Simulation summary

- WCl₅ adsorption on the bare alpha-quartz SiO₂(0001) slab capped by siloxane bridges, adsorbed as the whole molecule, 0.70 per square nanometre: r2SCAN+rVV10 smallest interatomic distance between non-bonded adsorbate W and surface O atoms 3.62 Å, largest Δd(W-Cl) on adsorption 0.008 Å